Simulation summary

Calculations on an isolated sheet of MnCoNiSe3 in P21/m, No. 11 (1L) with r2SCAN meta-GGA (remark: doubtful) yield a work function of 5.15 eV.
Calculations on a neutral B interstitial in Sc2NiIn8 in P4/mmm (33-atom cell) with HSE06 hybrid DFT yield a density of states within about 0.4 eV of the Fermi level of 0.326 states/eV per atom.
With HSE06 hybrid DFT, we obtain for a thin (110)-oriented layer of Ca3Pd2Au (roughly 7 angstroms thick) a work function of 3.13 eV.
Calculations on CaLaPdAg in Pm, No. 6 with PET-OMat-S (machine-learned potential) yield a bulk modulus of 47 GPa.